DFT results

[HSE06] a C vacancy near the interface of SiO2 on 4H-SiC(1-100), 0.2 Å into the 4H-SiC from interface 1, at a site bonded to 1 O + 3 Si (remark: one site in one model; the defect moves or rebonds away from this site; its rebonding leaves an atom further out short of a bond; this method missed its lab check): effective correlation energy U (negative for negative-U behavior), charge state +1 = 1.76 eV, effective correlation energy U (negative for negative-U behavior), charge state 0 = 2.32 eV